Computed values

* Ta2Se5 in Pmmn, under biaxial strain of -2% in the (001) plane: HSE06+D3 longest distance from Ta to its first shell of neighbours 2.623 Å, strain normal to the (001) plane 1.662 %
* F in R-3m, P = 8 GPa: r²SCAN+D4 (remark: doubtful) hole mass (harmonic mean over directions) 2.776 m_e